Computed values

Ta2NbV2 in Amm2 | LDA (remark: doubtful: it includes the strain energy of another functional's geometry) | E_mix (ref. Ta3V2 and Nb3V2, both I4/mmm) 3.070 meV per atom